First-principles data

- dimer-reconstructed Si(100)-(2×1) surface with each dimer atom capped by one H, etch step H2O2(g) → H2O (near the surface, with no covalent bond to it) + O (on the site's own Ge and its neighbour Si), with the surface's Ge-Si (the named bond) parted (the first reaction of H2O2 near the Ge-Si dimer bond of (*Si)2(*SiH)GeH; Ge in place of the reacting Si atom), surface unit cell of 1.18 nm²: HSE06-D3(BJ)//r2SCAN+rVV10 (remark: not checked against measurements) adsorption energy of the unreacted molecule (negative = exothermic) -0.20 eV, energy of the product relative to the separated reactants -4.54 eV
- hydroxylated α-cristobalite SiO2(101) with 4.9 single silanols per nm², reaction O-Hf(NEtMe)3* + MeOH → O-Hf(NEtMe)2(OMe)* + HNEtMe (co-reactant's ligand exchange; following O-H* + Hf(NEtMe)4 → O-Hf(NEtMe)3* + HNEtMe; the grafted Hf is bonded to one O and one OH of the surface), surface cell area 1.63 nm²: rev-vdW-DF2//r2SCAN+rVV10 (remark: not checked against measurements) precursor-state adsorption energy before reaction (negative = bound) -0.82 eV, overall reaction energy, from separated reactants to separated products -0.38 eV, energy change from the separated reactants to the separated products, at the energetically preferred site found -0.73 eV, energy of reaction from isolated reactants to adsorbed products, before any product desorbs -0.97 eV, desorption energy of the gas-phase product 0.58 eV